Compound & Symmetry & Method & Minimum first-shell distance around Li [Å] & Maximum first-shell Li–neighbour separation r_max [Å] \\
\hline
monoclinic CrLiS₂ & C2/m, No. 12 & DFT (PBEsol) & 2.550 & 2.577 \\